Computed values

Formula & Space group & System & Method & Remark & Result \\
\hline
magnesium vanadium oxide (Mg$_5$VO$_6$) & C2/m, monoclinic & - & r²SCAN & - & unit-cell edge length a 5.168 angstrom; lattice parameter b 8.955 angstrom; c-axis length 5.166 angstrom; mass per unit volume 3.955 g cm⁻³; nearest-neighbor distance averaged over all atoms 2.085 angstrom; ∠(a, c) of the conventional cell 109.5 deg \\
A15 Nb$_3$Al & Pm$\bar{3}$n, cubic & 3 GPa & AM05 & - & density of states within about 0.2 eV of the Fermi energy 1.482 states/eV per atom \\
indium nickel arsenide (In$_2$Ni$_3$As) & R$\bar{3}$m, rhombohedral & - & r2SCAN+rVV10 & doubtful: it includes the strain energy of another functional's geometry & ΔE$_f$ -0.15 eV per atom \\
scandium manganese phosphide (ScMn$_2$P$_2$) & I4/mmm, tetragonal & - & r²SCAN & doubtful: it relaxed to a cell whose proportions differ from the given one's by over 8% & ΔE$_f$ -0.88 eV per atom \\
intermetallic Mo$_2$FePt$_9$ & P4/mmm, tetragonal & lattice parameters set to Cr$_2$FePt$_9$ values & PBEsol+DMFT & - & largest paramagnetic-state d-shell local moment at long times 2.811 μ_B; highest instantaneous on-site magnetic moment of the d electrons 2.945 μ_B \\
HfV2WO10 & P4 & at 10 GPa & r²SCAN & - & median ħω of optical transitions 5.885 eV \\
CO$_2$ & Fm$\bar{3}$m, cubic & - & vdW-DF-cx & - & ΔE$_f$ 1.84 eV per atom \\
HfPtSSe$_3$ & Pm, monoclinic & - & RS-DDH & - & calculated bandgap energy 0.82 eV \\